Simulation summary

According to r²SCAN+rVV10, against HSE06's band edges, P_S in Be3CdS4 [P21, monoclinic] has an acceptor level position above Ev of 1.37 eV, an ionisation energy of the defect's deepest level with respect to the closer band edge of 1.37 eV, an E_peak of the acceptor emission of 2.80 eV and a defect capture barrier Eb (classical) of 5.18 eV.

At the r²SCAN+U+rVV10 level, Cu2Ge3O8 [C2/m, monoclinic] shows a total magnetic moment per atom of 0.00 μ_B/atom.

At the hybrid DFT (HSE06) level, CeSe3Tb [Fddd, orthorhombic] (remark: 4f levels left out) shows a calculated direct band gap of 2.33 eV and a bandgap calculated with spin–orbit coupling (SOC) of 2.14 eV.

According to DFT (r2SCAN), neutral V_In in Hf3In2Pt3Sb [Imm2, orthorhombic] (In-rich regime) has a formation enthalpy of 3.01 eV.

At the DFT (r2SCAN) level, GaMnN2 [P-4m2, tetragonal] shows an E_form of -0.44 eV/atom.

At the DFT (r2SCAN) level, Al3Ge4Ru8Si3 [P4mm, tetragonal] shows an E_form of -0.56 eV/atom.

According to hybrid DFT (HSE06), H2LaNa3O2 [I4/mmm, tetragonal] has an average volume per atom of 14.6 Å³/atom.

At the DFT (r2SCAN) level, the (0001) AgIrO2 surface [R-3m, rhombohedral] shows a surface energy per unit area of 0.86 J/m².

According to DFT (r2SCAN), Be5Os [F-43m, cubic] has a shear modulus G of 85 GPa and a Young's modulus of 220 GPa.

At the HSEsol level, Al2BeC2 [Ibca, orthorhombic] shows a calculated direct band gap of 1.21 eV, a ρ of 2.91 g/cm3 and an energy relative to competing phases of 74 meV atom⁻¹.

According to DFT (r2SCAN), full-Heusler MnRu2Sb has a bulk modulus B0 of 211 GPa.

According to hybrid DFT (HSE06), GaI3V [R3c, rhombohedral] has a calculated bandgap of 2.57 eV.

According to r²SCANh, Ga11In12P23Si2 [Cm, monoclinic] has an average volume per atom of 22.8 Å³/atom.

At the DFT-PBEsol level, the (10-17) diyttrium carbide surface [R-3m, rhombohedral] shows a surface energy per unit area of 1.05 J/m².

At the DFT (r2SCAN) level, Ca2Cr2FeO8Ti [Pmn21, orthorhombic] shows a bulk modulus B0 of 187 GPa.

At the DFT (r2SCAN) level, KN9Sc6Zr2 [P63/mmc, hexagonal] shows a calculated direct band gap of 1.61 eV.